First-principles data

HgGa7 (Fm-3m, No. 225)
functional: PBEsol
remark: without LO-TO splitting
highest phonon wavenumber at q = 0 (without LO–TO splitting): 152 cm^-1

Tl2FBr (R-3m)
functional: SG4
compression modulus: 27 GPa

CaLaIr2 (Fm-3m, No. 225)
functional: HSE06
volume: 21.2 Å³ per atom

ScAs3S6 (R3m, No. 160), in the unit cell of ScAs3Se6
functional: HSE06+D3(BJ)
calculated band gap: 1.05 eV

ordered Mg0.25Zn0.75S0.5Se0.5 (R3m, No. 160)
functional: GW (G0W0 from r²SCAN)
calculated smallest direct gap: 2.929 eV

Sc2InAlN4 (R-3m), -1% uniaxial strain along [0001]
functional: PET-MAD-S 1.6 (machine-learned potential)
energy relative to the unstrained structure: 1.349 meV/atom
applied uniaxial stress (σ > 0 for tension): -4.038 GPa

MgTa2Se6 (Imm2, No. 44)
functional: PBEsol
remark: without LO-TO splitting
highest phonon wavenumber at q = 0 (without LO–TO splitting): 282 cm^-1

AuAlS2 (Pccm, No. 49)
functional: PET-OMat-S+D3(BJ) (machine-learned potential)
Voigt–Reuss–Hill shear modulus: 16.46 GPa
Young's modulus (Voigt–Reuss–Hill average): 41.40 GPa
relative energy vs. the R-3m polymorph: 79.97 meV/atom
Poisson's ratio (Hill): 0.258

K5CuO4 (C2/m)
functional: MACE-MPA-0 (machine-learned potential)
volume: 20.2 Å³ per atom

Mo2Ni4Al3Ga3 (I4/mmm)
functional: r²SCAN
mass density: 7.700 g/cm^3
mean nearest-neighbour distance: 2.525 Å
lattice parameter a: 3.895 Å
c: 20.37 Å
mean distance d_avg of the 12 nearest atoms from the Mo site: 2.790 Å

NbRuMo2 (Imm2, No. 44)
functional: r²SCAN
volume: 15.7 Å³ per atom

MgVRu2 (P4/mmm, No. 123)
functional: PBEsol
compression modulus: 179 GPa

Mg2LuZn4 (I4/mmm, No. 139)
functional: PET-OMAD-S (machine-learned potential)
lowest zone-center optical phonon frequency (negative if imaginary): 40.21 cm^-1

CdZnGeO4 (Pmc2_1, No. 26)
functional: HSE06
remark: doubtful: it relaxed to a cell whose proportions differ from the given one's by over 8%
enthalpy of formation: -1.35 eV atom⁻¹

CaHg2ZnS4 (P3m1, No. 156)
functional: r²SCAN
m_h* (harmonic average over directions): 0.469 mₑ

ScNi6P4 (P-6m2, No. 187)
functional: r²SCAN
D(E) averaged from about 0.4 eV below to about 0.4 eV above E_F: 0.495 states/eV per atom